Task: estimate the HISS result for a Si dangling bond (backed by two Si and one O) near the interface of HfO2/nitrided SiO2 on Si(001) (0.4 Å into the Si from interface 1, the upper (001) face of Si against SiO2) (remark: one site in one model; one charge is only metastable; the same calculation in HSE06 failed its lab check).
Answer: transition level above valence band of Si (0/-1) 1.48 eV

Q: What does HSE06 give for O_i in a-In-Ga-Zn-O (In:Ga:Zn = 5:1:3) (at a site where it rests at charge 0 as a peroxide ion, with O bonded to In at 2.15 Å, In at 2.15 Å, Ga at 2.33 Å, and O bonded to Ga at 1.91 Å, In at 2.51 Å) (remark: a learned potential made the glass; not checked against measurements, and a related check on crystals missed; one site in one model)?
A: The transition level above valence band (0/-2) is 1.53 eV.

Task: estimate the BEEF-vdW on rev-vdW-DF2 geometries result for an ordered monolayer of the alkene C13H26 (Si-H* + R-CH=CH2 → Si-CH2CH2R*, R = undecyl) on Si(111) with a full monolayer of atomic H in atop positions (3.91 molecules per nm², 2 per cell) (remark: not checked against measurements).
Answer: reaction energy per molecule (from the uncoated surface and the gas, negative if favourable) -1.67 eV

Task: estimate the r2SCAN result for a Zn atom (neighbours O at 1.89, 1.91 and 2.01 Å; nearest metal Zn at 2.76 Å; 2.25 Å from the defect) at an O vacancy (charge +1; the missing O was bonded to 1 Ga and 3 Zn; nearest metals Ga at 1.6 Å, Zn at 2.3 Å, Zn at 2.4 Å, Zn at 2.5 Å and Ga at 3.5 Å) in amorphous oxide of Ga and Zn in the atomic ratio 1:2 (remark: not checked against measurements; a learned potential made the glass; the isotropic part lacks core polarization; this form is never the stable one in HSE06).
Answer: isotropic ⁶⁷Zn hyperfine coupling 91.0 MHz, principal ⁶⁷Zn hyperfine value (smallest in size) 81.0 MHz, principal ⁶⁷Zn hyperfine value (middle in size) 85.0 MHz and principal ⁶⁷Zn hyperfine value (largest in size) 106 MHz

Task: estimate the r2SCAN + Landauer transport result for copper on the Ni sublattice at the Σ3 (111)[1-10] symmetric tilt grain boundary in NiAl with the CsCl structure (7.04 solute atoms per nm²) (remark: this method missed its lab check on pure metals' clean boundaries; may not be converged).
Answer: specific resistance added to the clean boundary's 0.091 fΩ m², specific resistance 0.790 fΩ m², mean electron reflection probability 46.0 % and Landauer conductance per area 0.5824 ×10¹⁵ S/m²

Task: estimate the optB88-vdW//r2SCAN+rVV10 result for tricarbonyl(trimethylenemethane)ruthenium adsorbed on a full inhibitor layer of butanal (bound by butanal → C4H7O* + ½ H2; 5.6 per nm²), less one molecule per cell, on TiN (100), bare (1.78 nm² cell) (remark: not checked against measurements).
Answer: molecular adsorption energy (negative if bound) -0.64 eV

Q: What does r2SCAN-D4//ωB97X-D3(BJ) give for the dipolar dissociation (DD) channel e⁻ + PO2Cl → O⁻ + [POCl]⁺ + e⁻ (gas phase) (remark: not checked against measurements)?
A: The thermochemical threshold energy at 0 K is 14.31 eV.

Q: What does HSE06 (partly with r2SCAN force constants) + T-matrix and Boltzmann transport give for the Be_In defect in c-In2O3 (C2-symmetric In site, charge -1, Be relaxed off the site, no free-carrier scattering) (remark: the same calculation in r2SCAN missed its lab check on dopants that give free carriers; the defect's scattering is probably a little low)?
A: The threshold defect concentration (lowering the lattice thermal conductivity at 300 K by 10%) is 6.1e+19 cm⁻³.